- bare W(110), reaction MoO2Cl2 → MoO2Cl2* (between the inhibitors) at a full inhibitor layer of butanethiol (bound by BuSH → C4H9S* + ½ H2; 6.1 per nm²), less one molecule per cell,, 1.48 nm² cell, gas at 10 Pa: transition-state theory on r2SCAN+rVV10 (remark: not checked against measurements; from a constrained structure, not a true saddle; the inhibitors move aside, over an unknown barrier; the reference layer relaxed to a lower form; the top may be a constrained point on the way into the layer; with estimated vibrations) lg(k_rev/s⁻¹), T = 400 °C -14.4, log10 of the reactive sticking probability at 400 °C 0.0